product complex of the vapor-phase ligand redistribution BHBr2 + AlH3 → BH2Br + AlH2Br, spin-zero state
functional: ωB97X-D3(BJ)
B-Br bond length (bond that breaks during the reaction): 3.87 Å
Mayer bond order of the reaction's scissile B–Br bond: 0.00
Al-H bond length (bond that breaks during the reaction): 3.11 Å
Mayer bond order of the reaction's scissile Al–H bond: 0.00
B–H distance (bond formed in the reaction): 1.19 Å
Mayer bond order of the B–H bond formed in the reaction: 0.99